{"formula": "ScZrCu2", "sg": "#99", "xc": "DFT (LDA)", "calculated band-gap energy [eV]": 0.00}
{"formula": "zinc-blende ZnS", "sg": "#216", "case": "+1.6% biaxial strain in the (110) plane", "experiment": "unstrained ZnS (zincblende, F-43m): band gap = 3.54 eV (300 K, direct)", "xc": "DD-RSH-CAM", "calculated band-gap energy [eV]": 3.83}
{"formula": "HfZrTiS6", "sg": "#8", "xc": "HSEsol+SOC", "calculated band-gap energy [eV]": 1.20}
{"formula": "Rh2AgZn3", "sg": "#65", "xc": "DFT-PBEsol", "calculated band-gap energy [eV]": 0.00}
{"formula": "Mg4Cu3Ga", "sg": "#123", "xc": "rev-vdW-DF2", "calculated band-gap energy [eV]": 0.00}
{"formula": "hcp Al", "case": "+3.6% shear strain between [1-100] and [0001]", "experiment": "unstrained Al (phase not stated): band gap = 0 eV (a metal, no gap)", "xc": "DFT (LDA)", "calculated band-gap energy [eV]": 0.00}
{"formula": "LiFeSn2O6", "sg": "#146", "xc": "PBEsol+SOC", "remark": "not the ground state", "calculated band-gap energy [eV]": 0.67}
{"formula": "tetragonal BaO2", "sg": "#139", "case": "+1.5% uniaxial strain along [110], other dimensions held", "xc": "SCAN0", "calculated band-gap energy [eV]": 4.77}
{"formula": "MgHg2STe2", "sg": "#156", "xc": "DFT (LDA)", "calculated band-gap energy [eV]": 0.00}
{"formula": "PbGeS2", "sg": "Amm2", "xc": "DFT-HSE06", "calculated band-gap energy [eV]": 1.19}
{"formula": "MgCdSe2", "sg": "#115", "xc": "TASK", "calculated band-gap energy [eV]": 3.00}
{"formula": "Ru2Rh3Al5", "sg": "#123", "xc": "DFT-HSE06", "calculated band-gap energy [eV]": 0.00}
{"formula": "Cu2Si", "sg": "#225", "xc": "DFT-HSE06", "calculated band-gap energy [eV]": 0.00}
{"formula": "NbPt3S8", "sg": "#164", "xc": "BEEF-vdW", "remark": "doubtful: it relaxed to a cell whose proportions differ from the given one's by over 8%", "calculated band-gap energy [eV]": 0.00}
{"formula": "GeC2N4", "sg": "#224", "xc": "DFT-HSE06", "calculated band-gap energy [eV]": 5.67}
{"formula": "YScIn2N4", "sg": "#166", "case": "at 10 GPa", "xc": "DFT-HSE06", "calculated band-gap energy [eV]": 3.14}
{"formula": "CsBaP", "sg": "#129", "xc": "DD-r2SCANH", "calculated band-gap energy [eV]": 2.05}
{"formula": "Mg2Hg4Se5S", "sg": "#8", "case": "-0.75% biaxial strain in the (100) plane", "xc": "DFT-r2SCAN", "calculated band-gap energy [eV]": 0.71}
{"formula": "InScAlN3", "sg": "C2/m", "xc": "RS-DDH", "calculated band-gap energy [eV]": 3.15}
{"formula": "SiBr2Cl", "sg": "#12", "xc": "DD-r2SCANH", "calculated band-gap energy [eV]": 7.33}
{"formula": "Li2TlPO4", "sg": "#121", "xc": "HSEsol", "calculated band-gap energy [eV]": 4.41}
{"formula": "PbSnTeSe", "sg": "#11", "case": "+2.4% shear strain between [100] and [010]", "xc": "DFT-HSE06", "calculated band-gap energy [eV]": 0.52}
{"formula": "ScGaAlN3", "sg": "#44", "xc": "DFT-HSE06", "calculated band-gap energy [eV]": 2.92}
{"formula": "Ga4Al3PAs6", "sg": "#160", "case": "on the lattice of In4Al3PAs6", "xc": "DFT-HSE06", "calculated band-gap energy [eV]": 0.87}